DFT results

- amorphous MgAl2O4, one triplet O2 molecule, at one cell's lowest site, centred 1.63 Å from the nearest atom of the undisturbed glass, closest contact O to Mg 2.37 Å, at rest: r²SCAN+rVV10 (remark: a learned potential made the glass; bonds of the glass change; the search can miss sites where the gas takes an electron or reacts) net molecular charge (Bader) -0.19 e, fraction of the gas-phase spin moment remaining localized on the molecule 0.93, intramolecular bond distance 1.238 Å, maximum atomic displacement of the glass 1.85 Å, glass-network distortion energy ΔE_dist 0.49 eV, residual network strain energy once the penetrant is removed 0.28 eV
- Ga3AlP4 (P-43m), Ge on P's site, an ordered alloy, with the pure elements as reservoirs: rev-vdW-DF2 with HSE06 band edges (remark: not checked against measurements) formation energy with the Fermi level at midgap 1.45 eV, q minimizing the formation energy E_f(q) at EF = Eg/2 above the VBM -1 e